Simulation summary

compound & system & method & remark & ⁷¹Ga NMR quadrupolar coupling parameter C_Q [MHz] & EFG tensor asymmetry \\
\hline
amorphous InGaZnO$_{4}$ with a low mass density of 5.24 g cm⁻³ & Ga atom (neighbours O at 1.80, 1.85, 1.86 and 1.87 Å; nearest metal Zn at 2.98 Å; 2.5 Å from the defect) at interstitial H (charge +1; as a hydroxyl; nearest metals Ga at 2.4 Å, Ga at 2.5 Å, Zn at 2.9 Å, Zn at 3.1 Å and Ga at 3.2 Å) & DFT-r2SCAN & such values missed their lab check; a learned potential made the glass; the sign means little, as η is near 1 & -11.6 & 0.99 \\